Simulation summary

At the HSE level, the H_i-Mg_Al associate in corundum (aluminum oxide) (q = -1, S = 1/2, approximately C3 symmetry) (remark: this charge is never the stable one) shows a net spin magnetization summed over all Al sites of 0.01 electrons, a net spin magnetization summed over all H sites of 0.68 electrons, a net spin magnetization summed over all Mg sites of 0.01 electrons and a net spin magnetization summed over all O sites of 0.31 electrons.